Computed values

ordered WS1.5Te0.5 in C2/m, monoclinic, sheet, layer count 2 by GLLB-SC => hole conductivity effective mass (directional harmonic mean) 0.781 mₑ
VNi2Si3 in P-4m2, tetragonal by r²SCAN => bulk modulus B 177 GPa
Rh3Cu7 in C2/m, monoclinic, (110) surface, 10.5 Å slab by HISS => calculated band gap 0.0 eV
HfPt2Se4TeS in P1, triclinic by r²SCAN+D3(BJ) (remark: doubtful: it includes the strain energy of another functional's geometry) => ΔH_mix relative to HfPt2Se4Te2 (Cm) and HfPt2Se4S2 (Cm) 4.396 meV per atom